DFT results

θ-Al2O3 (space group C2/m), Ga on Al's site next to interstitial H, charge 0, spin 1/2, on the Al site with 4 O at a mean 1.77 Å, about C1 symmetry, nucleus: O with 2 Al at 1.75 to 1.82 Å and 1 Ga at 1.83 Å, 2.52 Å from the atom with the most spin / HSE06 (remark: this charge is never the stable one) / smallest-magnitude principal value of the ¹⁷O hyperfine tensor: -32.2 MHz / intermediate-magnitude principal value of the ¹⁷O hyperfine tensor: -32.3 MHz / principal component of A(¹⁷O) with the largest absolute value: -56.5 MHz / core-polarisation term of the isotropic ¹⁷O HFCC: 5.85 MHz
hafnon (hafnium silicate), defect pair of fluorine replacing oxygen and a missing oxygen atom, charge -2, spin 1/2, about Cs symmetry, nucleus: O with 1 Si at 1.64 Å and 2 Hf at 2.05 to 2.32 Å, 2.32 Å from the atom with the most spin, mean of 2 alike / HSE06 / smallest-magnitude principal value of the ¹⁷O hyperfine tensor: 0.05 MHz / intermediate-magnitude principal value of the ¹⁷O hyperfine tensor: 0.36 MHz / principal component of A(¹⁷O) with the largest absolute value: -8.03 MHz / core-polarisation term of the isotropic ¹⁷O HFCC: 1.70 MHz
hexagonal La2O3 (space group P-3m1), Ge on La's site next to interstitial O, charge +2, spin 1/2, about C1 symmetry, nucleus: O with 1 O at 1.32 Å and 3 La at 2.58 to 3.27 Å, part of the defect and with the most spin / HSE06 / smallest-magnitude principal value of the ¹⁷O hyperfine tensor: 49.9 MHz / intermediate-magnitude principal value of the ¹⁷O hyperfine tensor: 52.5 MHz / principal component of A(¹⁷O) with the largest absolute value: -235 MHz / core-polarisation term of the isotropic ¹⁷O HFCC: 79.2 MHz
monoclinic gallium(III) oxide, iridium replacing gallium, charge +1, spin 1/2, on the Ga site with 6 O at a mean 2.00 Å, about Cs symmetry, nucleus: O with 2 Ga at 1.86 to 1.98 Å and 1 Ir at 1.99 Å, 1.99 Å from the atom with the most spin, mean of 2 alike / HSE06 / smallest-magnitude principal value of the ¹⁷O hyperfine tensor: 0.75 MHz / intermediate-magnitude principal value of the ¹⁷O hyperfine tensor: 2.35 MHz / principal component of A(¹⁷O) with the largest absolute value: -20.4 MHz / core-polarisation term of the isotropic ¹⁷O HFCC: 4.94 MHz
anatase (titanium dioxide), defect pair of nitrogen replacing oxygen and nitrogen replacing oxygen, charge +1, spin 1/2, about Cs symmetry, nucleus: O with 3 Ti at 1.84 to 1.95 Å, 2.63 Å from the atom with the most spin / HSE06 (remark: this charge is never the stable one) / smallest-magnitude principal value of the ¹⁷O hyperfine tensor: 0.36 MHz / intermediate-magnitude principal value of the ¹⁷O hyperfine tensor: 1.29 MHz / principal component of A(¹⁷O) with the largest absolute value: -3.17 MHz / core-polarisation term of the isotropic ¹⁷O HFCC: 0.96 MHz
monoclinic hafnia (space group P21/c, monoclinic), defect pair of sulfur replacing oxygen and silicon replacing hafnium, charge -1, spin 1/2, on the O site with 4 Hf at a mean 2.20 Å, about C1 symmetry, nucleus: O with 4 Hf at 2.13 to 2.34 Å, 5.01 Å from the atom with the most spin / HSE06 (remark: this charge is never the stable one) / smallest-magnitude principal value of the ¹⁷O hyperfine tensor: -6.25 MHz / intermediate-magnitude principal value of the ¹⁷O hyperfine tensor: -6.29 MHz / principal component of A(¹⁷O) with the largest absolute value: -11.1 MHz / core-polarisation term of the isotropic ¹⁷O HFCC: 0.99 MHz
monoclinic zirconium dioxide, defect pair of niobium replacing zirconium and silicon replacing zirconium, charge -1, spin 1, about C1 symmetry, nucleus: O with 2 Zr at 2.04 to 2.12 Å and 1 Nb at 2.18 Å, 2.18 Å from the atom with the most spin / HSE06 / smallest-magnitude principal value of the ¹⁷O hyperfine tensor: 0.19 MHz / intermediate-magnitude principal value of the ¹⁷O hyperfine tensor: -1.62 MHz / principal component of A(¹⁷O) with the largest absolute value: 4.60 MHz / core-polarisation term of the isotropic ¹⁷O HFCC: 0.83 MHz
α-quartz silica, defect pair of carbon replacing silicon and sulfur replacing oxygen, charge +1, spin 1/2, about C1 symmetry, nucleus: O with 2 Si at 1.61 Å, 2.88 Å from the atom with the most spin / HSE06 / smallest-magnitude principal value of the ¹⁷O hyperfine tensor: -3.52 MHz / intermediate-magnitude principal value of the ¹⁷O hyperfine tensor: -3.54 MHz / principal component of A(¹⁷O) with the largest absolute value: -19.5 MHz / core-polarisation term of the isotropic ¹⁷O HFCC: 4.06 MHz